orthorhombic intermetallic NbAuZn2 (space group #65) by PBEsol+DMFT -> largest lasting moment of a d shell in the paramagnet 0.134 μB, largest instantaneous moment of a d shell 1.767 μB, mass enhancement of the quasiparticles 1.097
tetragonal Fe4HfSi3 (iron hafnium silicide) (space group #123) by PBEsol+DMFT -> largest lasting moment of a d shell in the paramagnet 0.135 μB, largest instantaneous moment of a d shell 1.602 μB, mass enhancement of the quasiparticles 1.365
rhombohedral FeLiO6SnZr (space group #146) by PBEsol+DMFT (remark: not the ground state) -> largest lasting moment of a d shell in the paramagnet 4.711 μB, largest instantaneous moment of a d shell 4.738 μB
cubic intermetallic MnAu2Ga (space group #225) by PBEsol+DMFT -> largest lasting moment of a d shell in the paramagnet 3.800 μB, largest instantaneous moment of a d shell 3.894 μB
rhombohedral intermetallic Nb2CuAl3 (space group #166) by PBEsol+DMFT -> largest lasting moment of a d shell in the paramagnet 0.083 μB, largest instantaneous moment of a d shell 1.733 μB
NiAgO2 (space group P2/m) by PBEsol+DMFT -> largest lasting moment of a d shell in the paramagnet 1.188 μB, largest instantaneous moment of a d shell 1.523 μB
tetragonal MnAl2Te4 (manganese aluminum telluride) (space group #121), +2.25% [001]/[110] shear strain by PBEsol+DMFT -> largest lasting moment of a d shell in the paramagnet 4.812 μB, largest instantaneous moment of a d shell 4.833 μB
PtCo2NiGe2 (space group Pmm2) by PBEsol+DMFT -> largest lasting moment of a d shell in the paramagnet 0.643 μB, largest instantaneous moment of a d shell 1.505 μB, mass enhancement of the quasiparticles 1.732